a-SiO2 slab with 4.1 surface OH per nm², (cyclopentadienyl)tris(dimethylamido)hafnium adsorbed on a full inhibitor layer of acetic acid (bound by AcOH + OH* → C2H3O2* + H2O; 3.4 per nm²), in-plane cell area 1.45 nm², pressure of the gas 10 Pa; transition-state theory on r2SCAN+rVV10 (remark: not checked against measurements; one patch of a glass that a learned potential made; the slab has a lower form; with estimated vibrations); log10 of the equilibrium fractional coverage by the intact molecule, ignoring reactions (250 °C) -8.5